OH-terminated amorphous Al2O3 (7.2 OH nm⁻²), reaction [C2H5O]* + MoOCl4 → Cl* + [C2H5O]MoOCl3 at a full inhibitor layer of ethanol (bound by EtOH + OH* → C2H5O* + H2O; 5.4 per nm²), less one molecule per cell,, 1.11 nm² cell | r²SCAN+rVV10 (remark: an unconfirmed saddle; one patch of a glass that a learned potential made; the slab has a lower form) | qB(reacting Al, TS) from Bader charge analysis: 2.59 e | qB(reacting O, TS) from Bader charge analysis: -1.37 e | qB(reacting Mo, TS) from Bader charge analysis: 2.35 e | qB(reacting Cl, TS) from Bader charge analysis: -0.60 e